{"formula": "Cu2Sb2S5", "case": "Sn replacing Sb (Sn_Sb) in a sheet, 1/8 substitution", "xc": "GGA-PBEsol", "density of electronic states g(E) within roughly 0.4 eV on either side of the Fermi level [states/eV per atom]": 0.493}
{"formula": "tetragonal Al4Ru5W", "sg": "P4/mmm", "case": "neutral Ru antisite on the Al site (Ru_Al) (next to 5 Al, 8 Ru and 1 W), 40 atoms per supercell", "xc": "GGA-PBEsol", "density of electronic states g(E) within roughly 0.4 eV on either side of the Fermi level [states/eV per atom]": 0.689}
{"formula": "triclinic InAlOs2O8", "sg": "P-1", "xc": "GGA-PBEsol", "density of electronic states g(E) within roughly 0.4 eV on either side of the Fermi level [states/eV per atom]": 0.528, "spin polarization near EF [%]": -5.67, "maximum local spin moment [Bohr magnetons]": 0.728}
{"formula": "orthorhombic Nb2HfB4", "sg": "Immm", "xc": "HSE", "density of electronic states g(E) within roughly 0.4 eV on either side of the Fermi level [states/eV per atom]": 0.141}